Calculated properties

Calculations on the reaction O-SiH2(NHtBu)* + H2O → O-SiH2(OH)* + tBuNH2 (co-reactant's ligand exchange; following O-H* + SiH2(NHtBu)2 → O-SiH2(NHtBu)* + tBuNH2; the grafted Si is bonded to two O of the surface) on hydroxylated monoclinic HfO2(-111) surface with terminal and bridging OH densities of 2.3 and 2.3 nm⁻², respectively (1.31 nm² slab cell) with r2SCAN+rVV10 yield a Bader partial charge of the reacting hafnium atom at the transition state of 2.72 e, a Bader partial charge of the reacting silicon atom at the transition state of 3.08 e, a Bader partial charge of the reacting nitrogen atom at the transition state of -1.29 e, a Bader partial charge of the reacting oxygen atom at the transition state of -1.34 e and a Bader partial charge of the reacting hydrogen atom at the transition state of 0.61 e.